DFT results

- TS2 (AlCl2(H2O)-NHAl(OH)2(H2O) + H3PO4, Al–N cleavage, AlN cluster model, aq.), 3 further explicit waters, etchant at 1 mol/L, a path on which the metal first binds the new group; at this point: Al-N breaks: ωB97M-V/SMD//B3LYP-D4 Al–N(leaving group) Wiberg bond index 0.08, IAO atomic charge at the Al centre 1.22 e, intrinsic atomic orbital (IAO) charge of the departing nitrogen -1.07 e